interstitial H near the SiO2/4H-SiC interfaces on both polar faces, 4.6 Å into the 4H-SiC from interface 1, the Si face, (0001), of 4H-SiC against SiO2, bonded to 1 C + 1 Si at charge +1, bonded to 3 Si at charge -1
functional: DFT (r2SCAN)
remark: one site in one model; a metastable level in HSE06; the same calculation in HSE06 missed its lab check
transition level above valence band of 4H-SiC (+1/0): 1.84 eV